| compound | system | functional | remark | result |
|---|---|---|---|---|
| dissociation of Rh(CH3NC(CH3)NCH2)(CO)2* into Rh(CO)2* and CH3NC(CH3)NCH2* on Al/Rh-terminated RhAl(110) | - | optB88-vdW//rev-vdW-DF2 | the same calculation in rev-vdW-DF2 missed its lab check | activation barrier from the adsorbed reactant 0.22 eV |
| dissociation of adsorbed Al(CH3)Cl2 into adsorbed Al(CH3)Cl and Cl on the Al/Co-terminated CoAl(110) surface | - | rev-vdW-DF2 | this method missed its lab check; the saddle is mainly another motion than the bond's breaking | activation barrier from the adsorbed reactant 0.01 eV; energy of the transition state relative to the gas-phase reactant -1.75 eV |
| O2* → 2 O* on CO-precovered Rh(111) (6.0 CO/nm²) | supercell area of 1.01 nm² | r2SCAN+rVV10//rev-vdW-DF2 | the same calculation in rev-vdW-DF2 missed its lab check on clean surfaces' barriers; the slab's lower magnetic state isn't used | activation barrier from the adsorbed reactant 0.24 eV; reverse activation barrier from the separately adsorbed products 2.67 eV; energy of the transition state less that on the clean surface, both relative to the gas 0.31 eV |
| the reaction Al(CH2CHCH2)Cl2* → Al(CH2CHCH2)Cl* + Cl* on Al/Ir-terminated IrAl(110) | - | r2SCAN+rVV10//rev-vdW-DF2 | the same calculation in rev-vdW-DF2 missed its lab check | activation barrier from the adsorbed reactant 0.28 eV; energy of the transition state relative to the gas-phase reactant -3.01 eV |
| the reaction cyclo[C(CH2CH3)(Si)CHCHCHCH]* → (EtCp)* + Si* on Si-terminated IrSi(011) (axes b < a < c) | - | r2SCAN+rVV10//rev-vdW-DF2 | the same calculation in rev-vdW-DF2 missed its lab check | activation barrier from the adsorbed reactant 0.47 eV |
| CH2NH_ads → CHNH_ads + H_ads step on the Ru/Si-terminated surface of CsCl-type RuSi(110) | - | r2SCAN+rVV10//rev-vdW-DF2 | the same calculation in rev-vdW-DF2 missed its lab check | activation barrier from the adsorbed reactant 0.67 eV; energy of the transition state relative to the gas-phase reactant -0.72 eV |
| reaction CuCl* → Cu* + Cl* on Al-terminated θ-CuAl2(001) precovered with 15.7 Al per nm² | supercell area of 1.46 nm² | rev-vdW-DF2 | this method missed its lab check on clean surfaces' barriers; the surface itself rearranges; an adsorbed state may be short-lived; it may split as it lands | activation barrier from the adsorbed reactant 0.05 eV |
| formation of SiHN(C(CH3)(NCH(CH3)2))(CH(CH3)2)* and H* from SiH2N(C(CH3)(NCH(CH3)2))(CH(CH3)2)* on the CoSi2(110) surface terminated by Co and Si atoms | - | rev-vdW-DF2 | this method missed its lab check | activation barrier from the adsorbed reactant 0.28 eV |
| CCHCHCC(C)O* → CHCHCC(C)O* + C* on Ir(211) | - | r2SCAN+rVV10//rev-vdW-DF2 | the same calculation in rev-vdW-DF2 missed its lab check | activation barrier from the adsorbed reactant 1.20 eV |
| the reaction CH3CH2O* → CH3CHO* + H* on Mo(110) | - | rev-vdW-DF2 | this method missed its lab check | activation barrier from the adsorbed reactant 0.80 eV |
| reaction Ti(CH3CH(CH3)O)2(NH3)* → Ti(CH3CH(CH3)O)2* + NH3* on N/Ti-terminated TiN(100) | - | optB88-vdW//rev-vdW-DF2 | the same calculation in rev-vdW-DF2 missed its lab check | activation barrier from the adsorbed reactant 0.47 eV |
| the reaction CCCC* → CCC* + C* on Si-terminated TaSi2(10-12) | - | r2SCAN+rVV10//rev-vdW-DF2 | the same calculation in rev-vdW-DF2 missed its lab check; the surface itself rearranges | activation barrier from the adsorbed reactant 1.78 eV |
| reaction HCl* → Cl* + H* on Si-terminated tetragonal MoSi2(112) precovered with 3.2 Cl per nm² | supercell area of 1.24 nm² | rev-vdW-DF2 | this method missed its lab check on clean surfaces' barriers | activation barrier from the adsorbed reactant 0.38 eV; reverse activation barrier from the separately adsorbed products 1.51 eV; energy of the transition state less that on the clean surface, both relative to the gas 0.07 eV |
| the reaction C2H5* → CH3CH* + H* on Si-terminated PtSi(011) (axes b < a < c) | - | optB88-vdW//rev-vdW-DF2 | the same calculation in rev-vdW-DF2 missed its lab check | activation barrier from the adsorbed reactant 1.85 eV |
| Mo(NH)Cl* decomposition to Mo(NH)* + Cl* over Mo/N-terminated β-Mo2N(001) | - | optB88-vdW//rev-vdW-DF2 | the same calculation in rev-vdW-DF2 missed its lab check | activation barrier from the adsorbed reactant 0.98 eV |
| the reaction CH3CH(CH)CH3* → CH3CH(C)CH3* + H* on Al-terminated γ-TiAl(110) | - | optB88-vdW//rev-vdW-DF2 | the same calculation in rev-vdW-DF2 missed its lab check | activation barrier from the adsorbed reactant 0.41 eV |
| elementary step CH2CCHC* + * → CHCCHC* + H* on Ni(111) | - | r2SCAN+rVV10//rev-vdW-DF2 | the same calculation in rev-vdW-DF2 missed its lab check | activation barrier from the adsorbed reactant 0.53 eV |
| elementary step BH3* + * → BH2* + H* on Ru(10-15) | - | rev-vdW-DF2 | this method missed its lab check | activation barrier from the adsorbed reactant 0.05 eV; energy of the transition state relative to the gas-phase reactant -2.86 eV |
| the reaction SiCl2* → SiCl* + Cl* on Si-terminated C54-TiSi2(111) | - | r2SCAN+rVV10//rev-vdW-DF2 | the same calculation in rev-vdW-DF2 missed its lab check; the saddle has no imaginary mode on a rigid slab; the surface itself rearranges | activation barrier from the adsorbed reactant 0.62 eV; energy of the transition state relative to the gas-phase reactant -1.60 eV |
| reaction CH2CH* → CH2* + CH* on Ni-terminated δ-Ni2Si(100) (axes b < a < c) | - | r2SCAN+rVV10//rev-vdW-DF2 | the same calculation in rev-vdW-DF2 missed its lab check | activation barrier from the adsorbed reactant 1.26 eV |
| reaction Zn(dmap)* → Zn* + dmap* on Cu(111) | dmap: 1-dimethylamino-2-propoxide | rev-vdW-DF2 | this method missed its lab check | activation barrier from the adsorbed reactant 0.73 eV |
| transfer of one hydrogen atom from adsorbed AlH(N(CH3)2) to the Al/Sc-terminated Al3Sc(111) surface (leaving adsorbed Al(N(CH3)2)) | - | r2SCAN+rVV10//rev-vdW-DF2 | the same calculation in rev-vdW-DF2 missed its lab check | activation barrier from the adsorbed reactant 0.50 eV |
| reaction Co(tmeda)Cl2* → Co(tmeda)Cl* + Cl* on Co/Si-terminated CoSi(100) | tmeda: tetramethylethylenediamine | optB88-vdW//rev-vdW-DF2 | the same calculation in rev-vdW-DF2 missed its lab check; the top lies below the separated reactants or products | activation barrier from the adsorbed reactant 0.13 eV; energy of the transition state relative to the gas-phase reactant -3.52 eV |
| reaction Ti(CH3NCH2)(N(CH3)2)3* → Ti(N(CH3)2)3* + CH3NCH2* on Al-terminated Al3Ti(110) | - | optB88-vdW//rev-vdW-DF2 | the same calculation in rev-vdW-DF2 missed its lab check; the barrier may be too low, as DFT didn't follow the whole path | activation barrier from the adsorbed reactant 0.63 eV |